First-principles data

HSE06 gives a substitutional strontium impurity at the rubidium site (Sr_Rb) (site 2 of 2) in CsRb4Br5 (space group Immm) (1-in-12 replacement) (remark: doubtful: it includes the strain energy of another functional's geometry) a substitutional energy of 1.0 eV.
PET-OMAD-S (machine-learned potential) gives Cd substituting for Bi in ScTl2BiS4 (space group P2/m) (1 in 4) a substitutional energy of 0.2 eV.
PBEsol predicts that a substitutional tin impurity at the silicon site (Sn_Si) in orthorhombic beryllium silicon nitride (1-in-8 replacement) (remark: doubtful: the cell isn't fully relaxed) has a substitutional energy of 4.4 eV.
PBEsol predicts that a substitutional cadmium impurity at the cobalt site (Cd_Co) in Mn2FeCoN4 (space group I-4) (1-in-4 replacement) has a substitutional energy of 2.2 eV.
vdW-DF3-opt2 predicts that a substitutional hafnium impurity at the scandium site (Hf_Sc) (site 1 of 3) in Sc3In3AlN7 (space group R3m) (1-in-9 replacement) (remark: doubtful: it includes the strain energy of another functional's geometry) has a substitutional energy of 0.3 eV.
MACE-MPA-0 (machine-learned potential) predicts that a substitutional cobalt impurity at the copper site (Co_Cu) (next to 3 Au, 5 In and 6 Ni) in Ni5AuCu2In4 (space group P3m1) (1-in-6 replacement) has a substitutional energy of 0.5 eV.
PBEsol predicts that a substitutional yttrium impurity at the vanadium site (Y_V) (12-fold site) in V5Se4 (space group I4/m) (1-in-15 replacement) has a substitutional energy of 1.6 eV.
MACE-MPA-0 (machine-learned potential) predicts that a substitutional mercury impurity at the silver site (Hg_Ag) in α-silver aluminate (1-in-7 replacement) has a substitutional energy of 0.5 eV.
HSE06+D3(BJ) predicts that a substitutional calcium impurity at the tantalum site (Ca_Ta) (13-fold site) in Ta2Se (space group P4/nmm) (1-in-16 replacement) (remark: doubtful: it includes the strain energy of another functional's geometry) has a substitutional energy of -0.5 eV.
PET-MAD-S 1.6 (machine-learned potential) gives a substitutional gold impurity at the lead site (Au_Pb) (site 3 of 5) in Pb5CdSe3Te3 (space group Pmm2) (1-in-10 replacement) a substitutional energy of 1.4 eV.
r²SCAN+D3(BJ) gives a substitutional germanium impurity at the gallium site (Ge_Ga) (site 1 of 3) in In3Ga3As2Sb4 (space group Pmm2) (1-in-6 replacement) (remark: doubtful) a substitutional energy of 1.1 eV.
PBEsol predicts that Pt substituting for Ir in TaMoIr2 (space group P4/mmm) (1 in 16) has a substitutional energy of -0.3 eV.
PBEsol gives a substitutional tin impurity at the platinum site (Sn_Pt) in platinum pernitride (space group Pa-3) (1-in-8 replacement) a substitutional energy of 0.5 eV.
r²SCAN gives a substitutional silver impurity at the gold site (Ag_Au) (next to 5 Au and 6 Cu) in Au6Cu5 (space group Immm) (1-in-18 replacement) a substitutional energy of 0.2 eV.
r²SCAN+rVV10 gives a substitutional tellurium impurity at the bromine site (Te_Br) (next to 3 Mn) in MnFeBr4 (space group R-3m) (1-in-16 replacement) (remark: doubtful: the cells may be in different spin or electronic states, so their differences needn't come from the stated change) a substitutional energy of 2.1 eV.
r²SCAN+D3(BJ) predicts that a substitutional chlorine impurity at the selenium site (Cl_Se) (6-fold site) in Sb2SeTe2 (space group P-1) (1-in-6 replacement) has a substitutional energy of -0.2 eV.
r²SCAN predicts that a substitutional tin impurity at the platinum site (Sn_Pt) in NaPt3O4 (space group Pm-3n) (1-in-12 replacement) has a substitutional energy of -1.9 eV.
r²SCAN+rVV10 gives a substitutional nickel impurity at the gold site (Ni_Au) in AuSb2S2 (space group P-1) (1-in-6 replacement) a substitutional energy of -0.3 eV.
MACE-MPA-0 (machine-learned potential) predicts that As substituting for Si (site 1 of 2) in Nb2IrPdSi2 (space group Pmc21) (1 in 8) has a substitutional energy of 0.8 eV.
r²SCAN-L predicts that a substitutional lead impurity at the gallium site (Pb_Ga) in WCr4Ga (space group F-43m) (1-in-4 replacement) has a substitutional energy of 2.3 eV.
PBEsol gives a substitutional gold impurity at the ruthenium site (Au_Ru) (site 4 of 4) in Ba2Ru7O18 (space group P-1) (1-in-7 replacement) (remark: doubtful) a substitutional energy of 3.5 eV.
MACE-MPA-0 (machine-learned potential) gives Ga substituting for Zn (site 1 of 2) in HfAu5Zn4 (space group P4/mmm) (1 in 16) a substitutional energy of 0.2 eV.
HSE06 predicts that a substitutional barium impurity at the strontium site (Ba_Sr) in SrMg11Pt (space group C2/m) (1-in-4 replacement) has a substitutional energy of 0.0 eV.
r²SCAN+rVV10 predicts that a substitutional platinum impurity at the iridium site (Pt_Ir) in MgScIrNi (space group F-43m) (1-in-8 replacement) has a substitutional energy of -0.7 eV.
r²SCAN+D3(BJ)-ATM predicts that a substitutional antimony impurity at the magnesium site (Sb_Mg) (site 1 of 3) in Mg3MoO6 (space group R3) (1-in-21 replacement) has a substitutional energy of 4.5 eV.
LDA predicts that a substitutional antimony impurity at the selenium site (Sb_Se) (site 2 of 3) in InGa3TeSe3 (space group P3m1) (1-in-12 replacement) (remark: doubtful: it includes the strain energy of another functional's geometry) has a substitutional energy of 1.4 eV.
SevenNet-0 (machine-learned potential) gives a substitutional carbon impurity at the nitrogen site (C_N) (next to 2 Ta, 3 Ti and 1 Zr) in ZrTi2TaN4 (space group P2/m) (1-in-16 replacement) a substitutional energy of 1.1 eV.
r²SCAN+rVV10 predicts that a substitutional copper impurity at the germanium site (Cu_Ge) (site 2 of 3) in calcium metagermanate wollastonite (1-in-6 replacement) has a substitutional energy of 6.3 eV.
r²SCAN gives a substitutional chlorine impurity at the selenium site (Cl_Se) in Pd5HgSe (space group P4/mmm) (1-in-4 replacement) a substitutional energy of 1.6 eV.
rev-vdW-DF2 gives In substituting for Cd (site 3 of 3) in CdI2 (space group P-3m1) (1 in 12) a substitutional energy of 0.6 eV.
r²SCAN predicts that a substitutional tungsten impurity at the hafnium site (W_Hf) (14-fold site) in Hf4NiGe4 (space group C2/m) (1-in-12 replacement) has a substitutional energy of 2.4 eV.
HSE06 predicts that a substitutional yttrium impurity at the indium site (Y_In) in Ti3InN (space group Pm-3m) (1-in-8 replacement) (remark: doubtful: it includes the strain energy of another functional's geometry) has a substitutional energy of 2.0 eV.